Q: What does rev-vdW-DF2 give for solid Mo(C4H7)(C5H5)(CO)2 (C4H7 has SMILES C=C([CH2-])C) (hypothetical molecular crystal built by substitution into the Cr analogue's structure, P21/c, 4 f.u. per primitive cell)?
A: The mean Mo-C bond length is 2.263 Å, the shortest intermolecular oxygen–hydrogen contact distance is 2.33 Å, the shortest intermolecular carbon–hydrogen contact distance is 2.64 Å and the closest approach of carbon atoms in different molecules is 3.41 Å.